Ga2O3 in the amorphous phase, Ga atom (with a share of the trapped electrons; neighbours O at 1.81, 1.85 and 2.02 Å; nearest metal Ga at 2.40 Å; 1.7 Å from the defect) at an O vacancy with one H 2.3 Å away (charge -1; as H on metal; the missing O was bonded to 3 Ga; the metals nearest to the vacant site are Ga at 1.0 Å, Ga at 1.7 Å, Ga at 3.0 Å, Ga at 3.5 Å and Ga at 3.6 Å) by r²SCAN ΔSCF (remark: not checked against measurements; a learned potential made the glass; metals trap two of the electrons; includes a lasting rearrangement of the glass; without the cell's charged background, about 0.2 eV higher per unit of positive charge) → Ga 2p BE shift vs. mean Ga BE of the defect-free film -0.64 eV
amorphous In-Ga mixed oxide with a molar In-to-Ga ratio of 1:5, Ga atom (neighbours O at 1.88, 1.88, 1.89 and 1.90 Å; nearest metal Ga at 2.97 Å; 3.92 Å from the defect) at an O vacancy (charge +2; the missing O was bonded to 3 Ga; nearest metals Ga at 1.9 Å, Ga at 1.9 Å, Ga at 2.0 Å, Ga at 3.5 Å and Ga at 3.6 Å) by HSE06 ΔSCF on r²SCAN geometries (remark: not checked against measurements; a learned potential made the glass; without the cell's charged background, about 0.2 eV higher per unit of positive charge) → Ga 2p BE shift vs. mean Ga BE of the defect-free film 0.65 eV
amorphous In-Ga-Zn oxide (In:Ga:Zn = 3:2:1), Ga atom (neighbours O at 1.82, 1.88 and 1.94 Å; H at 1.51 Å; nearest metal Zn at 2.76 Å; 1.51 Å from the defect) at an O vacancy holding two H (charge 0; as two H on metals; the missing O was bonded to 1 In and 2 Ga; nearest metals Ga at 2.1 Å, In at 2.1 Å, Ga at 2.4 Å, Ga at 3.2 Å and In at 3.7 Å) by LAK ΔSCF on r²SCAN geometries (remark: not checked against measurements; a learned potential made the glass) → Ga 2p BE shift vs. mean Ga BE of the defect-free film -0.04 eV